Computed values

formula  space group  case  functional  remark  result
Ir  No. 225  cleavage along the (210) plane, cleaved between atomic layers spaced 0.86 Å apart  RPBE on rescaled r2SCAN geometries  not checked against measurements  relaxed work of separation (both faces together, in the 1×1 cell) 5.62 J/m²; rigid work of separation (both faces together, unrelaxed) 6.00 J/m²; peak traction (in rigid separation, estimated at r2SCAN's peak opening) 36.5 GPa
Rh  No. 225  cleavage fracture on a (111) plane decorated with Mo_Rh substitutional defects, Mo coverage 4.0 atoms nm⁻² or 1 per 4 primitive 1×1 cells, no net cell charge, cleavage through a 2.19 Å interlayer gap  RPBE on rescaled r2SCAN geometries  not checked against measurements; may be of another magnetic state  relaxed work of separation (both faces together) 3.96 J/m²
tantalum phosphide (TaP)  No. 109  cleavage along the (100) plane, NbAs-type structure, a cut that shares one atomic plane's atoms between the two sides, with Ta and P outermost on both sides  r2SCAN meta-GGA  not checked against measurements; r2SCAN probably overstates the clean faces' magnetism; the clean faces are a reconstruction, which may need heat to form  relaxed work of separation (both faces together, in the 1×1 cell) 5.05 J/m²
Ge  Fd-3m  cleavage on the (100) plane, cut between atomic planes 1.42 Å apart  HSE06 on r2SCAN geometries  not checked against measurements  relaxed work of separation (both faces together, in the 1×1 cell) 3.22 J/m²
MoC  P-6m2  cleavage on the (11-20) plane, WC-type structure, cut between atomic planes 1.46 Å apart, with Mo and C outermost on both sides  r2SCAN meta-GGA  not checked against measurements  relaxed work of separation (both faces together, in the 1×1 cell) 7.12 J/m²; rigid work of separation (both faces together, unrelaxed) 8.13 J/m²; peak traction (in rigid separation) 61.0 GPa; opening at the peak traction 0.54 Å; rigid work of separation per broken bond 1.80 eV
Cu  No. 225  cleavage fracture on a (111) plane decorated with Ru_Cu substitutional defects, Ru areal density 18.09 nm⁻², i.e. 1 per 2D primitive cell, uncharged cell, interlayer spacing 2.06 Å at the cut  r2SCAN+rVV10 on r2SCAN geometries  not checked against measurements  relaxed work of separation (both faces together) 4.32 J/m²
NaCl  Fm-3m  cleavage on the (211) plane, cut between atomic planes 1.14 Å apart, with Na and Cl outermost on both sides  r2SCAN+rVV10 on r2SCAN geometries  not checked against measurements; may depend on the slab's thickness  relaxed work of separation (both faces together, in the 1×1 cell) 1.265 J/m²
BN  No. 216  cleavage along the (110) plane, cleavage plane with 1.28 Å layer spacing, identical B,N terminations, 2.55 × 7.22 Å reconstructed surface cell  PBEsol on rescaled r2SCAN geometries  not checked against measurements  relaxed work of separation (both faces together, for the lowest structure found in r2SCAN) 6.55 J/m²
titanium aluminum nitride (Ti2AlN)  No. 194  cleavage along the (10-10) plane, MAX-phase structure, a corrugated cut whose sides interlock by 0.86 Å, with Al outermost on both sides  r2SCAN meta-GGA  not checked against measurements  relaxed work of separation (both faces together, in the 1×1 cell) 3.74 J/m²
Ru  No. 194  cleavage fracture on a (0001) plane decorated with Ta_Ru substitutional defects, Ta coverage 7.9 atoms nm⁻² or 1 per 2 primitive 1×1 cells, no net cell charge, cleavage through a 2.13 Å interlayer gap  r2SCAN+rVV10 on r2SCAN geometries  not checked against measurements  relaxed work of separation (both faces together) 6.38 J/m²
tantalum nitride (TaN)  No. 189  cleavage along the (10-11) plane, ε-phase structure, cleavage plane in a 0.53 Å gap between atomic layers, both cleaved faces ending in N  RPBE on rescaled r2SCAN geometries  not checked against measurements; may be of another magnetic state  relaxed work of separation (both faces together, in the 1×1 cell) 4.15 J/m²; rigid work of separation (both faces together, unrelaxed) 4.82 J/m²; peak traction (in rigid separation, estimated at r2SCAN's peak opening) 42.9 GPa
Mg  P63/mmc  cleavage on the (11-20) plane, cut between atomic planes 1.59 Å apart  r2SCAN+rVV10 on r2SCAN geometries  not checked against measurements  relaxed work of separation (both faces together, in the 1×1 cell) 1.84 J/m²; rigid work of separation (both faces together, unrelaxed) 1.859 J/m²; peak traction (in rigid separation, estimated at r2SCAN's peak opening) 8.64 GPa